First-principles data

formula & symmetry & method & volume, as a learned potential alone relaxes it [Å³ per atom] & formation energy, as a learned potential alone relaxes it [eV per atom] & energy above rivals, as a learned potential alone relaxes it [meV per atom] \\
\hline
SrZn2O3 & Pna21 & a learned potential, which relaxed it where DFT didn't & 13.67 & -2.203 & 25 \\
CsSc2TaO6 & P312 & a learned potential, which relaxed it where DFT didn't & 18.13 & -3.346 & 74 \\